Computed values

Crystal & System & Functional & Remark & Result \\
\hline
a parallel bilayer of GaSe-type AlSe on SnS2 in AbC AbbA stacking & sites lettered from the bottom, anions in capitals, strained to a common lattice & HSE06 on r2SCAN+rVV10 geometries & not checked against measurements & valence-band maximum (VBM) energy referenced to the upper vacuum level, at a fraction 0.33 of the path from Γ to K -6.346 eV; fraction of the VBM state localized on layer 1 from the bottom 6 %; fraction of the VBM state localized on layer 2 from the bottom 94 %; conduction band minimum at M relative to the top vacuum level -4.964 eV; layer-resolved CBM weight (layer 1, numbered bottom to top) 98 %; layer-resolved CBM weight (layer 2, numbered bottom to top) 2 % \\
Co(CH3CH(CH3)NCHCNCH(CH3)CH3)(iPr-dad) adsorbed on Co/Si-terminated CoSi2(110) & iPr-dad: 1,4-diisopropyl-1,4-diazabutadiene & optB88-vdW//rev-vdW-DF2 & the same calculation in rev-vdW-DF2 missed its lab check & ΔE$_{form}$ (ref. Co(s), CH$_{4}$(g), NH$_{3}$(g), H$_{2}$(g)) 12.22 eV \\